According to r2SCAN+rVV10, Lu-substituted wurtzite AlN (8.33% cation-site substitution) ((0001) film, in-plane biaxial strain +3%, a single quasi-random Al44Lu4N48 configuration) has a density of 3.952 g/cm³, an effective polar phonon frequency (perpendicular to c) of 603 cm-1 and an effective polar phonon frequency (along c) of 541 cm-1. At the r2SCAN+rVV10 level, charge-compensated Ca-doped tetragonal Hf0.5Zr0.5O2 (P42/nmc) with Ca on 6.25% of cation sites and vacancies on 3.12% of O sites (coherent with the (001) plane of the polar phase at +2% biaxial strain, in its own most stable orientation, one SQS supercell (Hf15Zr15Ca2O62)) (remark: the tetragonal cell is distorted, and is tetragonal only on average) shows a density of 7.637 g/cm³ and an effective polar phonon frequency of 236 cm-1. According to GGA-PBEsol, randomly distributed H interstitials in cobalt (P6_3/mmc, #194) (defect-to-lattice-site ratio 6.2:100, initial spin moments aligned parallel) has a density of 9.39 g/cm³ and a volume change from the perfect crystal with as many sites (uncertain by 0.5 points or more) of 1.3 %. At the r2SCAN+rVV10 level, monoclinic (P21/c) ZrO2 with Mg on 3.12% of the cation sites and compensating vacancies on 1.56% of the O sites (clamped to the polar phase's (001) plane at +1% biaxial strain, in its own lowest orientation, one quasi-random Zr31MgO63 cell) shows a density of 5.695 g/cm³ and an effective polar phonon frequency of 340 cm-1. According to r2SCAN+rVV10, wurtzite GaN with Sc on 50% of the cation sites (stress-free, one quasi-random Ga24Sc24N48 cell) has a density of 4.690 g/cm³, an effective polar phonon frequency (perpendicular to c) of 536 cm-1 and an effective polar phonon frequency (along c) of 423 cm-1. At the r2SCAN+rVV10 level, P42/nmc-phase ZrO2 whose cation sites are 3.12% Al and whose anion sites are 1.56% F (stress-free, Zr31AlO63F SQS supercell, one configuration) shows a density of 6.013 g/cm³ and an effective polar phonon frequency of 216 cm-1. According to r2SCAN+rVV10, tetragonal (P42/nmc) Hf0.5Zr0.5O2 with Y on 6.25% of the cation sites, compensating vacancies on 1.56% of the O sites and uncompensated vacancies on 3.12% of the O sites (stress-free, one quasi-random Hf15Zr15Y2O61 cell) has a density of 8.103 g/cm³ and an effective polar phonon frequency of 221 cm-1. At the r2SCAN+rVV10 level, ZrO2 (tetragonal, P42/nmc) with [Si] = 12.5% of cation sites and the dopants filling consecutive cation planes normal to the FE-phase a axis one by one (fully relaxed Zr28Si4O64 supercell) (remark: the tetragonal cell is distorted, and is tetragonal only on average) shows a density of 5.740 g/cm³ and an effective polar phonon frequency of 284 cm-1.